Task: estimate the DFT-PBEsol result for neutral interstitial Nb in Ti₂NbSi₂C₅ (P3m1, no. 156) (30-atom cell, from the pure elements) (remark: doubtful: the cells may differ in a second way, such as a distortion that only some of them made, so their differences needn't come from the stated change).
Answer: formation energy -2.32 eV

Task: estimate the PET-OMat-S (machine-learned potential) result for Pd8CuGe2 (Immm) (remark: without LO-TO splitting).
Answer: highest zone-center phonon 207 cm-1

Task: estimate the PET-MAD-S 1.6 (machine-learned potential) result for a neutral Nb-site vacancy (site 3 of 3) in PtNb₇ (R3̄m, no. 166) (32-atom cell, Pt-rich).
Answer: formation energy 2.69 eV

Task: estimate the r²SCAN+SOC result for the (110) surface of BaYIn2 (P4/mmm) (8.3 Å film).
Answer: surface energy 0.62 J/m2

Q: What does HSE12s give for the (10-11) surface of HfNiSi (R-3m) (10.5 Å film)?
A: The work function is 4.02 eV.

Q: What does rVV10 give for CdPbBr₂I₂ (C2/m, no. 12)?
A: The volume is 36.1 Å³/atom.

Q: What does MVS give for a (0001) slab of Ni₂Co (about 12 Å thick ({111} on the underlying cubic axes), with Fe for the outermost Ni)?
A: The density of states within about 0.2 eV of the Fermi level is 1.212 states/eV per atom, the spin polarisation near the Fermi level is -78.12 % and the largest spin moment on one atom is 2.838 μB.

Task: estimate the DFT-PBEsol result for the (112̄0) surface of Ni₃Pt₂Co₂ (R3m, no. 160) (5.2 Å film) (remark: doubtful: the cell isn't fully relaxed).
Answer: magnetic moment 0.92 μB/atom

Task: estimate the rev-vdW-DF2 result for the (001) surface of InPdCa₄ (C2/c, no. 15) (5.6 Å film).
Answer: density of states within about 0.2 eV of the Fermi level 0.721 states/eV per atom

Task: estimate the DFT-HSE06 result for SnZnCa (F4̄3m, no. 216).
Answer: density of states within about 0.4 eV of the Fermi level 0.082 states/eV per atom

Q: What does DFT-r2SCAN give for a neutral Pt-site vacancy (next to 2 Si) in Pt₅Y₂Si₂ (P4/mmm, no. 123) (36-atom cell, from the pure elements)?
A: The formation energy is 1.79 eV.

Q: What does DFT-PBEsol give for In substituting for Au (next to 8 Au and 4 Cu) in Au4Cu (I4/mmm) (1 in 20) (remark: doubtful: the k-mesh, or the interpolation on it, may be too coarse)?
A: The density of states within about 0.4 eV of the Fermi level is 0.284 states/eV per atom.

Q: What does WC give for Sc2InAlN4 (Pmm2)?
A: The computed widest gap near the Fermi level is 1.073 eV and the computed gap between filled and empty levels is 1.073 eV.

Q: What does DFT-PBEsol give for a Cu-for-Ca substitution in CaTeO₄ (Pbcn, no. 60) (1 in 8)?
A: The net spin moment of the cell is 1 μB and the largest spin moment on one atom is 0.609 μB.

Q: What does r²SCAN+rVV10 give for a neutral S-site vacancy (site 3 of 3) in NiZr₄S₈ (C2/m, no. 12) (26-atom cell, from the pure elements)?
A: The formation energy is 4.01 eV.

Q: What does SOGGA give for VW8 (I4/mmm)?
A: The computed band gap is 0.00 eV.